When the reaction Ru(PhEt)(chd)* → Ru(cyclo[CH2CHCHCHCHCH])(PhEt)* + H* on Ru(10-15) precovered with 1.2 PhEt per nm² (1.69 nm² cell, PhEt: ethylbenzene, chd: 1,3-cyclohexadiene) is calculated with r2SCAN+rVV10//rev-vdW-DF2 (remark: the same calculation in rev-vdW-DF2 missed its lab check on clean surfaces' barriers; an adsorbate's ring lies on the surface, and has nearly left its metal), the barrier height from the adsorbed reactant to the transition state is 0.37 eV.